crystal, space group, system, theory, remark, calculated band-gap energy [eV]
tetragonal GdVO4, "I4_1/a, #88", -, hybrid DFT (HSE06), -, 4.55
tetragonal FeGa2Te4, "P-42m, #111", -3.6% [001] uniaxial strain, DFT (PBEsol), not the ground state, 0.00
TeICl, P1, -, GW (G0W0 from HSE06), -, 1.73
TiRh2, P2/m, -, rev-vdW-DF2, -, 0.00
tetragonal Li2InGaSe4, "I-4, #82", +2% [001] uniaxial strain, DFT (PBEsol), -, 1.85
orthorhombic Hf2ZrTaN4, "Pmm2, #25", -, DFT (r2SCAN), -, 0.00
cubic LiTiRhPb, "F-43m, #216", -, DFT (r2SCAN), -, 1.17
rhombohedral Lu2In2GaN5, "R-3m, #166", -, PBE0, -, 3.00
tetragonal BeHg3Te4, "I-42m, #121", -, TPSSh, -, 0.68
tetragonal ordered Ga0.4Al0.6As, "I-4m2, #119", -, hybrid DFT (HSE06), -, 1.99
rhombohedral CdB2GeO6, "R-3, #148", -, DFT (r2SCAN), -, 4.18
monoclinic InGa2Al3As4Sb2, "Cm, #8", -, DFT (r2SCAN), -, 0.52